Calculated properties

DD-r2SCAN gives the Cu-S pair (Cuᵢ–S(O)) in baddeleyite-type HfO₂ (energetically preferred configuration in each charge state) (remark: not checked against measurements) a lowest eigenvalue of the elastic dipole tensor in charge state +1, with the Fermi level at the VBM (positive for lattice expansion) of 3.7 eV, an intermediate principal double-force moment of the defect (elastic dipole, positive = expansive), charge +1, Fermi level at the top of the valence band of 10.6 eV and a largest principal value of the elastic dipole tensor in charge state +1 with the Fermi level at the VBM (positive for lattice expansion) of 29.9 eV.
r2SCAN gives an O atom (bonded to 1 In and 2 Ga; 2.81 Å from the defect) at interstitial H (charge +1; as a hydroxyl; nearest metals Ga at 2.4 Å, In at 2.5 Å, Zn at 2.6 Å, Zn at 2.7 Å and In at 3.2 Å) in amorphous 2:1:3 indium-gallium-zinc oxide (remark: not checked against measurements; a learned potential made the glass; includes a lasting rearrangement of the glass; without the cell's charged background, about 0.2 eV higher per unit of positive charge; with the core hole its sign may differ) an initial-state oxygen 1s core-electron binding energy minus its mean value in the film without defects of 0.17 eV and an initial-state O 1s core-level binding energy shift relative to the same atom in the defect-free structure of 0.08 eV.
HSE06-D3(BJ)//r2SCAN+rVV10 predicts that the reaction O-H* + Ni(iPr-amd)2 → O-Ni(iPr-amd)* + HiPr-amd (first ligand exchange; iPr-amd = N,N'-diisopropylacetamidinato) on hydroxylated α-Al₂O₃(0001) surface (15.3 bridging OH nm⁻²) (1.37 nm² simulation cell) (remark: r2SCAN+rVV10 missed its lab check on barriers; a higher saddle may lie on the way; a spin crossing wasn't calculated; the path ends above the lowest product, and the step's own rise may be far lower) has an overall reaction barrier, maximum energy rise from any state to a subsequent state, including product desorption of 1.21 eV.
PBEsol predicts that Ga1 Sb1 (F4̄3m, #216) (fully relaxed (110)[11̄0] shear deformation) (remark: not checked against measurements) has an engineering shear strain γm corresponding to the stress maximum of 24.5 %.